{"formula": "hydrogen interstitial (H_i) in amorphous Ga-Zn oxide with Ga:Zn = 5:1", "case": "sample #8 (174 atoms), Fermi level at the CBM, relative to ½H₂", "xc": "HISS", "remark": "a learned potential made the glass; not checked against measurements", "E_form (q = +1, most stable site) [eV]": 0.15, "formation energy at the most stable site in charge state -1 (hydride only at charge -1) [eV]": -0.07, "energy of formation at the most favourable site as a hydroxyl group with two neighbouring trapped electrons (charge -1) [eV]": -0.13}
{"formula": "Ni3Al", "sg": "Pm-3m", "case": "O migration by the interstitial mechanism, at the highest saddle for diffusion in three dimensions, O next to 1 Al and 3 Ni", "xc": "r²SCAN", "remark": "run without spin, though r2SCAN would give the crystal moments", "closest O-Al contact [angstrom]": 1.76, "closest O-Ni contact [angstrom]": 1.78, "distance between the O atom and the closest Al site of the perfect lattice [angstrom]": 1.41, "O hop length [angstrom]": 1.51}
{"formula": "scandium-doped Hf₀.₅Zr₀.₅O₂ in the polar Pca2_1 phase, Sc on 6.25% of cation sites with compensating V_O on 1.56% of O sites", "case": "(111) epitaxial film, biaxial strain of +1%, alloy modelled by one Hf₁₅Zr₁₅Sc₂O₆₃ SQS, spatially uniform switching where the spacer layers turn polar and the polar layers turn into spacers", "xc": "HSE06 on r2SCAN+rVV10 geometries", "remark": "not checked against measurements", "polarization switching barrier [meV per formula unit]": 44.5}
{"formula": "single-atom Sn on a free-standing graphene monolayer with a C divacancy", "xc": "rev-vdW-DF2 on r2SCAN+rVV10 geometries", "remark": "not checked against measurements; the highest hop lies on one face, not in the crossing; leaving the opening costs more", "through-plane migration barrier across the sheet from the deepest site [eV]": 1.51}
{"formula": "amorphous In-Ga-Zn oxide (In:Ga:Zn = 3:2:1)", "case": "In atom (neighbours O at 2.05, 2.07, 2.11, 2.18, 2.58 and 2.58 Å; nearest metal In at 3.32 Å; 3.31 Å from the defect) at interstitial H (charge 0; as H on metal; nearest metals Zn at 1.7 Å, Zn at 2.3 Å, Ga at 2.9 Å, Ga at 3.2 Å and Ga at 3.3 Å)", "xc": "r²SCAN", "remark": "a learned potential made the glass; the structure isn't a minimum in HSE06; this form is never the stable one in HSE06", "s-like net spin within the atom's PAW radius [electrons]": -0.001, "atomic p spin population (PAW sphere) [electrons]": -0.001, "d component of the site-projected spin magnetisation (PAW sphere) [electrons]": 0.000}
{"formula": "an isolated pair of neutral Fe and Cs atoms", "case": "lowest electronic state found, classical scattering by the repulsive part of the potential, Cs striking Fe at rest, by laboratory energy", "xc": "scalar-relativistic r2SCAN", "remark": "not checked against measurements", "nuclear stopping cross section per target atom at a projectile energy of 338 eV [eV Å²]": 614, "nuclear stopping cross section per target atom at a projectile energy of 1014 eV [eV Å²]": 1170, "nuclear stopping cross section per target atom at a projectile energy of 3380 eV [eV Å²]": 2140, "nuclear stopping cross section per target atom at a projectile energy of 10140 eV [eV Å²]": 3390}
{"formula": "Rh (111) surface, no adsorbates", "case": "etch step CHF3(g) → CHF2 (on 1 Rh) + F (on 1 Rh) (CHF3 breaking its C-F bond), surface area of 0.99 nm² per cell", "xc": "RPBE//r2SCAN+rVV10", "remark": "not checked against measurements; a lower path may exist; its electronic state is in doubt; r2SCAN+rVV10's magnetism here may be an artefact", "activation barrier relative to the adsorbed state [eV]": 2.00, "E_TS relative to the separated reactants [eV]": 2.23, "barrier height for the reverse reaction [eV]": 1.61, "maximum energy climb along the reaction path, from any state to a later one [eV]": 2.23}
{"formula": "gaseous Si(SiMe3)Cl3⁺", "case": "doublet, cation of: trichloro(trimethylsilyl)silane", "xc": "ωB97X-D3(BJ)", "R_Si–Si [angstrom]": 2.620, "central atom–ligand distance d(Si–Cl) [angstrom]": 1.992, "Cl-Si-Cl angle (at the central atom) [degrees]": 115, "Cl-Si-Si angle (at the central atom) [degrees]": 103}
{"formula": "reaction Ni(iPr-dad)2(g) + 1/2 Si2Cl6(g) + 3/2 H2(g) → NiSi(s) + 4 CH3C(CH2)NH2(g) + 2 C2H2(g) + 3 HCl(g)", "case": "iPr-dad: 1,4-diisopropyl-1,4-diazabutadiene", "xc": "r2SCAN+rVV10//rev-vdW-DF2", "remark": "this method missed its lab check, putting depositions too far uphill", "reaction energy (electronic) [eV]": 7.82, "Gibbs free energy change at 200 °C for gaseous reactants and products each at 1 bar [eV]": 2.33, "Gibbs free energy change at 300 °C for gaseous reactants and products each at 1 bar [eV]": 1.27, "Gibbs free energy change at 400 °C for gaseous reactants and products each at 1 bar [eV]": 0.21}
{"formula": "oxygen interstitial (O_i) in amorphous In-Zn oxide with In:Zn = 5:1", "case": "at a site where it rests at charge 0 as a peroxide ion, with O bonded to Zn at 1.98 Å, Zn at 2.05 Å, In at 2.22 Å, and O bonded to Zn at 2.01 Å, In at 2.42 Å, In at 2.44 Å, Fermi level at the conduction band minimum, against ½O2", "xc": "DD-PBE0", "remark": "a learned potential made the glass; not checked against measurements, and a related check on crystals missed; a single hole may be bound too weakly; one site in one model", "energy of formation for charge state -1 [eV]": 0.47}
{"formula": "SiGe (F-43m) with B on 3.12% of the Ge sites (7.3×10²⁰ cm⁻³)", "case": "ordered alloy, periodic array of neutral dopants, at the undoped r2SCAN lattice, no spin-orbit coupling", "xc": "TASK on r2SCAN geometries", "remark": "not checked against measurements", "number of free holes per dopant atom": 1}
{"formula": "gas-phase reaction SiH2Cl2 → SiHCl + HCl", "xc": "ωB97M(2)//PBE0-D3(BJ)", "298 K reaction enthalpy [kJ/mol]": 277.6}
{"formula": "fifth intermediate in the aqueous cleavage of the Si-N bond of Si(NH2)2F-NHSiH3 (a cluster model of silicon nitride) by HF2⁻ with NH4⁺", "case": "3 further explicit waters, etchant at 1 mol/L, its parts already together, associative path; at this point: adduct", "xc": "B3LYP-D4/C-PCM", "distance between the central Si and the leaving N [angstrom]": 1.974}
{"formula": "otherwise H-covered Si(001)-2×1, with one Ga atom just under the site", "case": "reaction Cl* + H* → HCl(g) (recombinative desorption) at neighbouring atoms of two dimers in one row (Si-Cl and Si-H), 2.36 nm² cell", "xc": "rev-vdW-DF2//r2SCAN+rVV10", "remark": "not checked against measurements", "reaction energy with products at infinite separation [eV]": 2.35}
{"formula": "C2H4 adsorbed on hydroxylated monoclinic HfO2(-111), with 2.3 terminal OH and 2.3 bridging OH per nm²", "case": "coverage 0.76 per nm², intact", "xc": "rev-vdW-DF2//r2SCAN+rVV10", "remark": "not checked against measurements", "adsorption energy (negative if bound) [eV]": -0.44}
{"formula": "amorphous InGaZnO_x (In/Ga/Zn molar ratio 10/1/1)", "case": "O atom (bonded to 3 In; 3.81 Å from the defect) at interstitial H (charge +1; as a hydroxyl; nearest metals In at 2.6 Å, In at 2.7 Å, In at 2.8 Å, Ga at 3.0 Å and In at 3.2 Å)", "xc": "r²SCAN", "remark": "such values missed their lab check; a learned potential made the glass", "¹⁷O quadrupole coupling constant (C_Q) [MHz]": 5.08, "asymmetry parameter η of the electric field gradient tensor": 0.41}
{"formula": "the gas-phase dissociative ionization e⁻ + Sn(O)H → SnO + H⁺ + 2 e⁻", "xc": "PBE0-D3(BJ)//ωB97X-D3(BJ)", "remark": "not checked against measurements", "0 K thermochemical limit for the reaction [eV]": 14.52}
{"formula": "(0001) face of AlN with three quarters of its outermost aluminum atoms bound to OH and the remainder to H₂O", "case": "surface O atom (bonded to H and Al, and to Hf of the adsorbate; donating an H bond to Cl; 0.1 Å below the adsorbate-free surface's top heavy atom; one of 3 alike) beside intact adsorbed HfCl4, coverage = 1.00/nm2", "xc": "PBEsol ΔSCF on r2SCAN+rVV10 geometries", "remark": "its lab check passed, but had no case like this; the slab has an unscreened polarization field; the surface is metastable, as it has a lower form; the slab's own field lowers the top's lines by roughly 0.55 eV against the substrate's; at best metastable, as a reacted form is lower; a bond of the surface opens", "O 1s binding energy (referenced to the vacuum level of the adsorbate-free surface, calibrated to one measured line) [eV]": 536.51}
{"formula": "ClNO⁺ (weakly bound adduct) + O + 2e⁻ channel in electron-impact ionization of gas-phase ClNO₂", "xc": "ωB97M-V//ωB97X-D3(BJ)", "remark": "not checked against measurements", "0 K thermochemical limit for the reaction [eV]": 13.55}
{"formula": "CuAu-ordered GaAlAs2", "sg": "P-4m2", "case": "Cr on Al's site, an ordered alloy", "xc": "HSE", "nearest-neighbor Cr-As distance (charge state +1) [angstrom]": 2.44, "Δr(Cr) from the lattice site, q = +1 [angstrom]": 0.04, "nearest-neighbor Cr-As distance (charge state 0) [angstrom]": 2.46, "Δr(Cr) from the lattice site, q = 0 [angstrom]": 0.09, "nearest-neighbor Cr-As distance (charge state -1) [angstrom]": 2.48, "Δr(Cr) from the lattice site, q = -1 [angstrom]": 0.02}
{"formula": "model SiOCH: methylated a-SiO₂, 2.8 Si-CH₃ nm⁻², 1.4 OH nm⁻²", "case": "reaction [C5H9O2]* + Ru(tmm)(CO)3 → [C5H9O2]Ru(tmm)(CO)2* + CO (Ru(tmm)(CO)3 = tricarbonyl(trimethylenemethane)ruthenium) at a full inhibitor layer of pivalic acid (bound by tBuCOOH + OH* → C5H9O2* + H2O; 0.7 per nm²), A = 1.45 nm² per cell", "xc": "r2SCAN+rVV10", "remark": "not checked against measurements; one patch of a glass that a learned potential made; the slab may have a lower form", "reaction energy to the adsorbed products, relative to the separated reactants [eV]": 1.39, "overall energy change of reaction from isolated reactants to isolated products [eV]": 1.40}
{"formula": "the gas-phase reaction TiH(OMe)3 → Ti(OMe)3 + H", "xc": "PBE0-D3(BJ)", "reactant Ti-H distance to the leaving group [angstrom]": 1.700, "total Wiberg-Mayer bond order to the leaving ligand": 0.84, "relaxed force constant of the dissociating bond [N/m]": 171, "Σq_Bader over the atoms of the leaving ligand, reactant state [e]": -0.48, "vertical electronic dissociation energy (unrelaxed fragments) [kJ/mol]": 276}
{"formula": "free-standing α-Ga₂O₃(11-20) slab (corundum, R-3c) with 2 cation layers", "case": "indexing cell: 5.0 × 5.0 × 13.4 Å, adsorbates: none", "xc": "r2SCAN+rVV10", "remark": "not checked against measurements; it may have no barrier to the lower form; only metastable", "cation layer 1 effective coordination number (layers numbered from the surface, mean of top and bottom)": 4.5}
{"formula": "YB12", "sg": "Fm-3m", "case": "r2SCAN structure", "xc": "r2SCAN + Boltzmann transport with a constant mean free path", "remark": "this method missed its lab check", "ordinary Hall effect (OHE) coefficient at 295 K (weak field, negative for electrons) [×10⁻¹⁰ m³/C]": -4.75}
{"formula": "reaction MoO(Cp)* → Mo(Cp)* + O* on Mo(111)", "xc": "optB88-vdW//rev-vdW-DF2", "remark": "this method puts whole depositions too far uphill", "ΔE of reaction with adsorbates at infinite separation [eV]": -0.34}
{"formula": "amorphous In-Ga-Zn oxide (In:Ga:Zn = 4:2:3)", "case": "O atom (bonded to 3 In; 3.09 Å from the defect) at interstitial H (charge -1; as H on metal; nearest metals In at 1.8 Å, Ga at 2.3 Å, Ga at 2.7 Å, Zn at 2.8 Å and Zn at 3.0 Å)", "xc": "r²SCAN", "remark": "such values missed their lab check; a learned potential made the glass; usually not the lowest form at this charge", "¹⁷O quadrupole coupling constant (C_Q) [MHz]": 5.13, "asymmetry parameter η of the electric field gradient tensor": 0.37}
{"formula": "an adlayer of SiCl on Si-terminated HfSi(210) (axes b < c < a)", "case": "1.07 nm² cell", "xc": "RPBE//rev-vdW-DF2", "remark": "not checked against measurements", "adsorbate formation energy, averaged over all adsorbates at 0.9/nm², with respect to SiH₄(g), HCl(g) and H₂(g) [eV]": -0.73, "adsorbate formation energy, averaged over all adsorbates at 3.7/nm², with respect to SiH₄(g), HCl(g) and H₂(g) [eV]": -0.78, "adsorbate formation energy, averaged over all adsorbates at 4.7/nm², with respect to SiH₄(g), HCl(g) and H₂(g) [eV]": -0.74, "adsorbate formation energy, averaged over all adsorbates at 6.5/nm², with respect to SiH₄(g), HCl(g) and H₂(g) [eV]": -0.67, "adsorbate formation energy, averaged over all adsorbates at 9.4/nm², with respect to SiH₄(g), HCl(g) and H₂(g) [eV]": -0.43, "adsorbate formation energy, averaged over all adsorbates at 11.2/nm², with respect to SiH₄(g), HCl(g) and H₂(g) [eV]": -0.17}
{"formula": "gaseous GeMeI", "case": "name: iodo(methyl)germanium", "xc": "PBE0-D3(BJ)//ωB97X-D3(BJ)", "remark": "not checked against measurements", "vertical IE [eV]": 8.56, "adiabatic IE [eV]": 8.32, "AEA [eV]": 1.31}
{"formula": "bare monoclinic ZrO2(-111)", "case": "O atom (in CHO2; bonded to C, and to Zr of the surface; one of 2 alike) of reacted HCOOH (split into CHO2 (on Zr) and H (on O)), coverage 0.75 per nm²", "xc": "r2SCAN+rVV10", "remark": "other products may be lower", "bond length d(O-C) [angstrom]": 1.26, "O–Zr(surf) bond length [angstrom]": 2.20, "height above the topmost non-hydrogen atom of the adsorbate-free surface [angstrom]": 0.8}
{"formula": "gaseous GeFI", "case": "name: fluoroiodogermylene", "xc": "binary-encounter-Bethe (BEB) theory on Hartree-Fock orbitals with an ωB97M-V threshold", "remark": "not checked against measurements", "rate coefficient for ionization by electron impact (Maxwell–Boltzmann distribution, k_BT_e = 2 eV) [m³/s]": 4.4e-16, "rate coefficient for ionization by electron impact (Maxwell–Boltzmann distribution, k_BT_e = 3 eV) [m³/s]": 3.2e-15, "rate coefficient for ionization by electron impact (Maxwell–Boltzmann distribution, k_BT_e = 5 eV) [m³/s]": 1.8e-14, "rate coefficient for ionization by electron impact (Maxwell–Boltzmann distribution, k_BT_e = 10 eV) [m³/s]": 7.9e-14}
{"formula": "diamond-cubic Ge", "sg": "Fd-3m", "case": "interstitial C, at the measured lattice, charge +1, C2v symmetry, local vibrational mode: the highest of 2, mainly a stretch of Ge-C", "xc": "RPBE", "harmonic mode frequency ω (64-site supercell, Brillouin zone sampled at one point) [cm⁻¹]": 721}
{"formula": "amorphous InGaZnO₄", "case": "O atom (bonded to 3 In and 1 Zn; 2.86 Å from the defect) at interstitial H (charge -1; as a hydroxyl; nearest metals Zn at 2.4 Å, Ga at 2.4 Å, Zn at 2.7 Å, In at 3.1 Å and In at 3.3 Å)", "xc": "r²SCAN", "remark": "such values missed their lab check; a learned potential made the glass; metals trap two of the electrons, and in HSE06 such forms are almost never as stable as charge +1; includes a lasting rearrangement of the glass", "¹⁷O quadrupole coupling constant (C_Q) [MHz]": -1.99, "asymmetry parameter η of the electric field gradient tensor": 0.60}